| Crystal | Space group | System | Theory | Remark | Result |
|---|---|---|---|---|---|
| Mg<sub>3</sub>Rh<sub>2</sub>Cu | P4/mmm | - | rSCAN | - | formation energy -0.39 eV/atom |
| In<sub>4</sub>AuSb<sub>4</sub>As | Imm2 | - | MACE-MPA-0 (machine-learned potential) | - | volume 33.5 Å³/atom |
| Cu<sub>3</sub>SbS<sub>4</sub> | P-43m | lattice parameters set to Cu<sub>3</sub>AsS<sub>4</sub> values | PET-OMAD-S (machine-learned potential) | - | lowest optical phonon at the zone centre (negative if imaginary) 47.80 cm⁻¹ |
| IrCuAl<sub>4</sub> | C2/m | - | r2SCAN meta-GGA | - | density 7.164 g/cm³; mean distance to the nearest neighbour 2.608 Å; lattice constant a 8.514 Å; lattice constant b 3.644 Å; lattice constant c 5.771 Å; β of the conventional cell 109.7 ° |
| Zr<sub>3</sub>SnO<sub>8</sub> | P-43m | - | GW (G₀W₀@LDA) | - | calculated band gap 5.70 eV |
| ordered Ta<sub>0.5</sub>Nb<sub>0.5</sub>OBr<sub>2</sub>I | Cm | uniaxial [001] strain of -0.8% | SevenNet-0+D3(BJ) (machine-learned potential) | - | lowest optical phonon at the zone centre (negative if imaginary) -110.2 cm⁻¹ |
| ordered ScSi<sub>0.5</sub>Ge<sub>0.5</sub>Se<sub>3</sub> | R3 | - | LDA+SOC | - | mean electron effective mass 1.06 m_e |
| CdBiS<sub>2</sub>I | C2/m | lattice parameters set to MgBiS<sub>2</sub>I values | r2SCAN meta-GGA | - | calculated band gap 2.01 eV |
| LiThNSe | R-3m | - | DFT (PBEsol) | without LO-TO splitting | highest zone-center phonon frequency 557 cm-1 |
| MoTi3Si4 | Pmm2 | - | PET-OMat-S (machine-learned potential) | - | volume 14.9 Å³/atom |
| ordered Cs<sub>1.5</sub>Rb<sub>0.5</sub>TlInTe<sub>2</sub> | Pm | - | DFT-LDA | doubtful | mean electron effective mass 0.60 m_e |
| YTlPbI6 | P312 | - | HSE06 hybrid DFT | without LO-TO splitting | highest zone-center phonon frequency 156 cm-1 |
| Cs<sub>2</sub>SnCl<sub>3</sub>I | I4mm | - | r2SCAN meta-GGA | - | density 3.541 g/cm³; mean distance to the nearest neighbour 3.107 Å; lattice constant a 5.585 Å; lattice constant c 18.58 Å; mean distance from the Sn site to its 5 nearest neighbours 2.768 Å |
| Pb<sub>3</sub>GeS<sub>3</sub>Se | Pmmm | lattice parameters set to SnPb<sub>3</sub>S<sub>3</sub>Se values | PET-OMAD-S (machine-learned potential) | without LO-TO splitting | highest zone-center phonon frequency 187 cm-1 |
| Rb<sub>2</sub>AcYTeS<sub>3</sub> | Pm | - | PET-MAD-S 1.6 (machine-learned potential) | - | volume 32.5 Å³/atom |
| Li<sub>5</sub>Ni | P-62m | - | MACE-MPA-0 (machine-learned potential) | - | formation energy 0.07 eV/atom |
| ordered BaSe<sub>0.5</sub>Te<sub>0.5</sub> | R-3m | - | HSE06 hybrid DFT | - | lattice constant a 4.825 Å; lattice constant c 23.73 Å; density 5.010 g/cm³; mean distance to the nearest neighbour 3.384 Å; shortest distance from Ba to another atom 3.351 Å |
| CeFeGe3 | I4mm | +2% uniaxial strain along [001], other dimensions held | r2SCAN meta-GGA | - | lowest optical phonon at the zone centre (negative if imaginary) 94.28 cm⁻¹ |
| ordered In<sub>0.75</sub>Ga<sub>0.25</sub>P<sub>0.75</sub>Sb<sub>0.25</sub> | R3m | uniaxial [1-100] strain of +1.5% | DFT (PBEsol) | - | energy relative to the unstrained cell 1.536 meV/atom; uniaxial stress, positive in tension 1.279 GPa |
| WReS<sub>4</sub> | P-6m2 | - | RPA@r2SCAN | - | formation energy -0.68 eV/atom |
| Ta<sub>2</sub>NbSi | Ama2 | - | AM05 | - | calculated band gap 0.00 eV |
| ordered Sr<sub>0.5</sub>Ca<sub>0.5</sub>Br | R-3m | - | optB86b-vdW | - | density of states within about 0.2 eV of the Fermi level 0.601 states/eV per atom; mean Fermi velocity 3.290 10⁵ m/s |
| ordered Mg<sub>0.5</sub>Zn<sub>0.5</sub>O | P-6m2 | (10-10) biaxial strain, ε = +2% | DFT (PBEsol) | - | energy relative to the unstrained cell 3.984 meV/atom; mean in-plane stress, positive in tension 3.141 GPa |
| CoCu<sub>4</sub>In | F-43m | - | DFT (PBEsol) | not the ground state | density of states within about 0.2 eV of the Fermi level 0.772 states/eV per atom; spin polarisation near the Fermi level -49.80 %; shear modulus (Hill average) 49.91 GPa; Young's modulus (Hill average) 134.5 GPa; elastic constant C11 197.1 GPa; elastic constant C12 121.6 GPa |
| Mg<sub>3</sub>Pt<sub>2</sub>Ag | P4/mmm | - | DFT (PBEsol) | - | resistivity times mean free path, ρλ (in the basal plane) 13.43 10⁻¹⁶ Ω m²; resistivity times mean free path, ρλ (along c) 10.00 10⁻¹⁶ Ω m²; Poisson's ratio (Hill average) 0.306; longitudinal speed of sound in a polycrystal 4.120 km/s; transverse speed of sound in a polycrystal 2.176 km/s; elastic Debye temperature 286.6 K |
| HfTiWSi<sub>6</sub> | P2 | - | SCAN | - | density of states within about 0.2 eV of the Fermi level 0.239 states/eV per atom |
| Ba<sub>2</sub>PtI | P2<sub>1</sub>/m | - | HSE06 hybrid DFT | - | density of states within about 0.4 eV of the Fermi level 0.438 states/eV per atom |
| ZrAuIn | F-43m | - | PET-OMAD-S (machine-learned potential) | - | shear modulus (Hill average) 51.11 GPa; Young's modulus (Hill average) 133.4 GPa; elastic constant C11 168.4 GPa; elastic constant C12 86.71 GPa; elastic constant C44 59.40 GPa; Poisson's ratio (Hill average) 0.305 |
| Sc3Hf2ZrRu6 | Immm | - | PET-OMat-S (machine-learned potential) | - | transverse speed of sound in a polycrystal 2.814 km/s; elastic Debye temperature 365.4 K |
| NaGaIn<sub>2</sub>F<sub>6</sub> | R-3m | - | PET-MAD-S 1.6 (machine-learned potential) | - | bulk modulus 53 GPa |
| NiRh3Zr8 | P422 | - | DFT (PBEsol) | - | bulk modulus 138 GPa |
| LiSr<sub>2</sub>AgO<sub>4</sub> | P4/mmm | - | r2SCAN meta-GGA | - | mean electron effective mass 1.09 m_e |